DFT results

According to r²SCAN with spin–orbit coupling, n-type conduction in BaAgSb (P63/mmc, hexagonal) (remark: The undoped crystal's own electrons and holes change the coefficient by 10 μV/K or more up to 10¹⁸ per cm³ at 300 K, up to 10¹⁹ at 600 K and up to 10²⁰ at 900 K, and the second set's often at heavier doping and lower temperature too. Those values, of which some even have their sign reversed, hang on the gap, and on giving electrons and holes the same relaxation time. r2SCAN usually makes a gap too narrow. HSE06 gives these bands a gap of 0.33 eV) has a Seebeck coefficient at 300 K and a carrier concentration of 1e+18 cm⁻³ of -233 μV K⁻¹, a Seebeck coefficient at 300 K and a carrier concentration of 1e+19 cm⁻³ of -290 μV K⁻¹, a Seebeck coefficient at 300 K and a carrier concentration of 1e+20 cm⁻³ of -121 μV K⁻¹ and a Seebeck coefficient at 300 K and a carrier concentration of 1e+21 cm⁻³ of -45 μV K⁻¹.
According to r²SCAN with spin–orbit coupling, electrons in Ca5Al2P6 (Pbam) (remark: The undoped crystal's own electrons and holes change the coefficient by 10 μV/K or more up to 10¹⁹ per cm³ at 900 K, and the second set's often at heavier doping and lower temperature too. Those values hang on the gap, and on giving electrons and holes the same relaxation time. r2SCAN usually makes a gap too narrow. HSE06 gives these bands a gap of 1.19 eV) has a Seebeck coefficient at 300 K and a carrier concentration of 1e+18 cm⁻³ of -471 μV K⁻¹, a Seebeck coefficient at 300 K and a carrier concentration of 1e+19 cm⁻³ of -278 μV K⁻¹, a Seebeck coefficient at 300 K and a carrier concentration of 1e+20 cm⁻³ of -118 μV K⁻¹ and a Seebeck coefficient at 300 K and a carrier concentration of 1e+21 cm⁻³ of -12 μV K⁻¹.
According to HSE06 with spin–orbit coupling, n-type conduction in Zr2TiNi4Sb4 (I-42m, tetragonal) has a Seebeck coefficient at 300 K and a carrier concentration of 1e+18 cm⁻³ of -522 μV K⁻¹, a Seebeck coefficient at 300 K and a carrier concentration of 1e+19 cm⁻³ of -328 μV K⁻¹, a Seebeck coefficient at 300 K and a carrier concentration of 1e+20 cm⁻³ of -155 μV K⁻¹ and a Seebeck coefficient at 300 K and a carrier concentration of 1e+21 cm⁻³ of -52 μV K⁻¹.
At the r²SCAN with spin–orbit coupling level, hole carriers in BaLaAuSeS2 (Cmcm, orthorhombic) shows a Seebeck coefficient at 300 K and a carrier concentration of 1e+18 cm⁻³ of 525 μV K⁻¹, a Seebeck coefficient at 300 K and a carrier concentration of 1e+19 cm⁻³ of 332 μV K⁻¹, a Seebeck coefficient at 300 K and a carrier concentration of 1e+20 cm⁻³ of 170 μV K⁻¹ and a Seebeck coefficient at 300 K and a carrier concentration of 1e+21 cm⁻³ of 63 μV K⁻¹.
At the r²SCAN with spin–orbit coupling level, hole carriers in La3YSc4O12 (Pm, monoclinic) shows a Seebeck coefficient at 300 K and a carrier concentration of 1e+18 cm⁻³ of 714 μV K⁻¹, a Seebeck coefficient at 300 K and a carrier concentration of 1e+19 cm⁻³ of 516 μV K⁻¹, a Seebeck coefficient at 300 K and a carrier concentration of 1e+20 cm⁻³ of 323 μV K⁻¹ and a Seebeck coefficient at 300 K and a carrier concentration of 1e+21 cm⁻³ of 150 μV K⁻¹.
At the HSE06 with spin–orbit coupling level, n-type conduction in chalcopyrite CuBS2 shows a Seebeck coefficient at 300 K and a carrier concentration of 1e+18 cm⁻³ of -383 μV K⁻¹, a Seebeck coefficient at 300 K and a carrier concentration of 1e+19 cm⁻³ of -195 μV K⁻¹, a Seebeck coefficient at 300 K and a carrier concentration of 1e+20 cm⁻³ of -60 μV K⁻¹ and a Seebeck coefficient at 300 K and a carrier concentration of 1e+21 cm⁻³ of -38 μV K⁻¹.
According to HSE06 with spin–orbit coupling, hole carriers in Ba4Te3Se (Cmmm, orthorhombic) has a Seebeck coefficient at 300 K and a carrier concentration of 1e+18 cm⁻³ of 476 μV K⁻¹, a Seebeck coefficient at 300 K and a carrier concentration of 1e+19 cm⁻³ of 285 μV K⁻¹, a Seebeck coefficient at 300 K and a carrier concentration of 1e+20 cm⁻³ of 122 μV K⁻¹ and a Seebeck coefficient at 300 K and a carrier concentration of 1e+21 cm⁻³ of 40 μV K⁻¹.
At the HSE06 with spin–orbit coupling level, hole carriers in α-molybdenum disilicide (I4/mmm, tetragonal) shows a Seebeck coefficient at 300 K and a carrier concentration of 1e+18 cm⁻³ of 2 μV K⁻¹, a Seebeck coefficient at 300 K and a carrier concentration of 1e+19 cm⁻³ of 2 μV K⁻¹, a Seebeck coefficient at 300 K and a carrier concentration of 1e+20 cm⁻³ of 2 μV K⁻¹ and a Seebeck coefficient at 300 K and a carrier concentration of 1e+21 cm⁻³ of 3 μV K⁻¹.
According to r²SCAN with spin–orbit coupling, electrons in Ga2TiO5 (C2/c) has a Seebeck coefficient at 300 K and a carrier concentration of 1e+18 cm⁻³ of -634 μV K⁻¹, a Seebeck coefficient at 300 K and a carrier concentration of 1e+19 cm⁻³ of -436 μV K⁻¹, a Seebeck coefficient at 300 K and a carrier concentration of 1e+20 cm⁻³ of -239 μV K⁻¹ and a Seebeck coefficient at 300 K and a carrier concentration of 1e+21 cm⁻³ of -61 μV K⁻¹.
According to r²SCAN with spin–orbit coupling, electrons in 3R-MoSeS (R3m) (remark: The undoped crystal's own electrons and holes change the coefficient by 10 μV/K or more up to 10¹⁸ per cm³ at 900 K, and the second set's often at heavier doping and lower temperature too. Those values hang on the gap, and on giving electrons and holes the same relaxation time. r2SCAN usually makes a gap too narrow. HSE06 gives these bands a gap of 1.33 eV) has a Seebeck coefficient at 300 K and a carrier concentration of 1e+18 cm⁻³ of -616 μV K⁻¹, a Seebeck coefficient at 300 K and a carrier concentration of 1e+19 cm⁻³ of -420 μV K⁻¹, a Seebeck coefficient at 300 K and a carrier concentration of 1e+20 cm⁻³ of -239 μV K⁻¹ and a Seebeck coefficient at 300 K and a carrier concentration of 1e+21 cm⁻³ of -95 μV K⁻¹.
According to HSE06 with spin–orbit coupling, n-type conduction in beryllium selenide (P42/mnm, tetragonal) has a Seebeck coefficient at 300 K and a carrier concentration of 1e+18 cm⁻³ of -448 μV K⁻¹, a Seebeck coefficient at 300 K and a carrier concentration of 1e+19 cm⁻³ of -254 μV K⁻¹, a Seebeck coefficient at 300 K and a carrier concentration of 1e+20 cm⁻³ of -92 μV K⁻¹ and a Seebeck coefficient at 300 K and a carrier concentration of 1e+21 cm⁻³ of -30 μV K⁻¹.
At the HSE06 with spin–orbit coupling level, hole carriers in layered perovskite lanthanum dititanate (P21, monoclinic) (remark: The holes are so heavy that they may hop rather than move in bands, which the calculation assumes) shows a Seebeck coefficient at 300 K and a carrier concentration of 1e+18 cm⁻³ of 683 μV K⁻¹, a Seebeck coefficient at 300 K and a carrier concentration of 1e+19 cm⁻³ of 485 μV K⁻¹, a Seebeck coefficient at 300 K and a carrier concentration of 1e+20 cm⁻³ of 290 μV K⁻¹ and a Seebeck coefficient at 300 K and a carrier concentration of 1e+21 cm⁻³ of 111 μV K⁻¹.
At the HSE06 with spin–orbit coupling level, hole carriers in cubic PZO shows a Seebeck coefficient at 300 K and a carrier concentration of 1e+18 cm⁻³ of 521 μV K⁻¹, a Seebeck coefficient at 300 K and a carrier concentration of 1e+19 cm⁻³ of 326 μV K⁻¹, a Seebeck coefficient at 300 K and a carrier concentration of 1e+20 cm⁻³ of 157 μV K⁻¹ and a Seebeck coefficient at 300 K and a carrier concentration of 1e+21 cm⁻³ of 104 μV K⁻¹.
At the r²SCAN with spin–orbit coupling level, holes in Mg2ZnMoO6 (R3) shows a Seebeck coefficient at 300 K and a carrier concentration of 1e+18 cm⁻³ of 670 μV K⁻¹, a Seebeck coefficient at 300 K and a carrier concentration of 1e+19 cm⁻³ of 472 μV K⁻¹, a Seebeck coefficient at 300 K and a carrier concentration of 1e+20 cm⁻³ of 282 μV K⁻¹ and a Seebeck coefficient at 300 K and a carrier concentration of 1e+21 cm⁻³ of 121 μV K⁻¹.
At the HSE06 with spin–orbit coupling level, hole carriers in cadmium selenate (Pmn21, orthorhombic) shows a Seebeck coefficient at 300 K and a carrier concentration of 1e+18 cm⁻³ of 798 μV K⁻¹, a Seebeck coefficient at 300 K and a carrier concentration of 1e+19 cm⁻³ of 600 μV K⁻¹, a Seebeck coefficient at 300 K and a carrier concentration of 1e+20 cm⁻³ of 402 μV K⁻¹ and a Seebeck coefficient at 300 K and a carrier concentration of 1e+21 cm⁻³ of 210 μV K⁻¹.
At the r²SCAN with spin–orbit coupling level, n-type conduction in barium diselenide (C2/c, monoclinic) (remark: The undoped crystal's own electrons and holes change the coefficient by 10 μV/K or more up to 10¹⁸ per cm³ at 900 K, and the second set's often at heavier doping and lower temperature too. Those values hang on the gap, and on giving electrons and holes the same relaxation time. r2SCAN usually makes a gap too narrow. HSE06 gives these bands a gap of 1.58 eV) shows a Seebeck coefficient at 300 K and a carrier concentration of 1e+18 cm⁻³ of -611 μV K⁻¹, a Seebeck coefficient at 300 K and a carrier concentration of 1e+19 cm⁻³ of -422 μV K⁻¹, a Seebeck coefficient at 300 K and a carrier concentration of 1e+20 cm⁻³ of -254 μV K⁻¹ and a Seebeck coefficient at 300 K and a carrier concentration of 1e+21 cm⁻³ of -79 μV K⁻¹.
At the r²SCAN with spin–orbit coupling level, hole carriers in Mg2ScNbN4 (P2/m, monoclinic) (remark: The undoped crystal's own electrons and holes change the coefficient by 10 μV/K or more up to 10¹⁸ per cm³ at 600 K and up to 10¹⁹ at 900 K, and the second set's often at heavier doping and lower temperature too. Those values, of which some even have their sign reversed, hang on the gap, and on giving electrons and holes the same relaxation time. r2SCAN usually makes a gap too narrow. HSE06 gives these bands a gap of 1.08 eV) shows a Seebeck coefficient at 300 K and a carrier concentration of 1e+18 cm⁻³ of 508 μV K⁻¹, a Seebeck coefficient at 300 K and a carrier concentration of 1e+19 cm⁻³ of 316 μV K⁻¹, a Seebeck coefficient at 300 K and a carrier concentration of 1e+20 cm⁻³ of 162 μV K⁻¹ and a Seebeck coefficient at 300 K and a carrier concentration of 1e+21 cm⁻³ of 77 μV K⁻¹.
According to r²SCAN with spin–orbit coupling, hole carriers in BaCu2Se2 (I4/mmm, tetragonal) (remark: The undoped crystal's own electrons and holes change the coefficient by 10 μV/K or more up to 10¹⁸ per cm³ at 600 K and up to 10¹⁹ at 900 K, and the second set's often at heavier doping and lower temperature too. Those values, of which some even have their sign reversed, hang on the gap, and on giving electrons and holes the same relaxation time. r2SCAN usually makes a gap too narrow. HSE06 gives these bands a gap of 1.16 eV) has a Seebeck coefficient at 300 K and a carrier concentration of 1e+18 cm⁻³ of 578 μV K⁻¹, a Seebeck coefficient at 300 K and a carrier concentration of 1e+19 cm⁻³ of 384 μV K⁻¹, a Seebeck coefficient at 300 K and a carrier concentration of 1e+20 cm⁻³ of 216 μV K⁻¹ and a Seebeck coefficient at 300 K and a carrier concentration of 1e+21 cm⁻³ of 108 μV K⁻¹.
According to r²SCAN with spin–orbit coupling, hole carriers in Ca2VN3 (C2/c, monoclinic) has a Seebeck coefficient at 300 K and a carrier concentration of 1e+18 cm⁻³ of 626 μV K⁻¹, a Seebeck coefficient at 300 K and a carrier concentration of 1e+19 cm⁻³ of 429 μV K⁻¹, a Seebeck coefficient at 300 K and a carrier concentration of 1e+20 cm⁻³ of 244 μV K⁻¹ and a Seebeck coefficient at 300 K and a carrier concentration of 1e+21 cm⁻³ of 96 μV K⁻¹.
At the r²SCAN with spin–orbit coupling level, electrons in KI (Fm-3m) shows a Seebeck coefficient at 300 K and a carrier concentration of 1e+18 cm⁻³ of -354 μV K⁻¹, a Seebeck coefficient at 300 K and a carrier concentration of 1e+19 cm⁻³ of -169 μV K⁻¹ and a Seebeck coefficient at 300 K and a carrier concentration of 1e+20 cm⁻³ of -48 μV K⁻¹.
At the r²SCAN with spin–orbit coupling level, hole carriers in CaS2O3·6H2O (P-1, triclinic) (remark: The holes are so heavy that they may hop rather than move in bands, which the calculation assumes) shows a Seebeck coefficient at 300 K and a carrier concentration of 1e+18 cm⁻³ of 786 μV K⁻¹, a Seebeck coefficient at 300 K and a carrier concentration of 1e+19 cm⁻³ of 587 μV K⁻¹, a Seebeck coefficient at 300 K and a carrier concentration of 1e+20 cm⁻³ of 388 μV K⁻¹ and a Seebeck coefficient at 300 K and a carrier concentration of 1e+21 cm⁻³ of 186 μV K⁻¹.
At the HSE06 with spin–orbit coupling level, hole carriers in BiAsSe3 (R3m, rhombohedral) shows a Seebeck coefficient at 300 K and a carrier concentration of 1e+18 cm⁻³ of 464 μV K⁻¹, a Seebeck coefficient at 300 K and a carrier concentration of 1e+19 cm⁻³ of 287 μV K⁻¹, a Seebeck coefficient at 300 K and a carrier concentration of 1e+20 cm⁻³ of 160 μV K⁻¹ and a Seebeck coefficient at 300 K and a carrier concentration of 1e+21 cm⁻³ of 42 μV K⁻¹.
At the r²SCAN with spin–orbit coupling level, n-type conduction in Sr2CaO3 (P-3m1, trigonal) shows a Seebeck coefficient at 300 K and a carrier concentration of 1e+18 cm⁻³ of -522 μV K⁻¹, a Seebeck coefficient at 300 K and a carrier concentration of 1e+19 cm⁻³ of -325 μV K⁻¹, a Seebeck coefficient at 300 K and a carrier concentration of 1e+20 cm⁻³ of -144 μV K⁻¹ and a Seebeck coefficient at 300 K and a carrier concentration of 1e+21 cm⁻³ of -37 μV K⁻¹.
According to HSE06 with spin–orbit coupling, hole carriers in Sr3W2O9 (C2/c, monoclinic) has a Seebeck coefficient at 300 K and a carrier concentration of 1e+18 cm⁻³ of 721 μV K⁻¹, a Seebeck coefficient at 300 K and a carrier concentration of 1e+19 cm⁻³ of 523 μV K⁻¹, a Seebeck coefficient at 300 K and a carrier concentration of 1e+20 cm⁻³ of 324 μV K⁻¹ and a Seebeck coefficient at 300 K and a carrier concentration of 1e+21 cm⁻³ of 128 μV K⁻¹.